Calculated properties

[CCSD(T) with measured sublimation enthalpies] deposition of W(s) from WBr5(g) and 5/2 HCHO(g), releasing 5/2 CO(g) and 5 HBr(g): ΔHr at 298 K = 0.16 eV
[ωB97M-V with measured sublimation enthalpies] reaction 3 MoO2Cl2(g) + 4 N2H4(g) → Mo(s) + 2 MoOCl3(g) + 4 H2(g) + 4 N2(g) + 4 H2O(g) (remark: this method missed its lab check): ΔHr at 298 K = -4.83 eV
[ωB97M(2) with measured sublimation enthalpies] reaction Co(Me-amd)2(g) + 4 HCOOH(g) → Co(s) + 4 HCN(g) + 8 CO(g) + 11 H2(g), Me-amd: N,N'-dimethylacetamidinate (remark: the same calculation in ωB97M-V missed its lab check): ΔHr at 298 K = 10.89 eV
[ωB97M(2) with measured sublimation enthalpies] reaction Ir(hfac)(CO)2(g) + HCOOH(g) → Ir(s) + 2 CF3CHO(g) + 4 CO(g) + 1/2 H2(g), hfac: hexafluoroacetylacetonate (remark: the same calculation in ωB97M-V missed its lab check): ΔHr at 298 K = 3.43 eV